orthorhombic CoGe2Nd(001) surface (Cmcm), 4.1 Å thick layer | PBEsol+SOC | calculated electronic band gap: 0.00 eV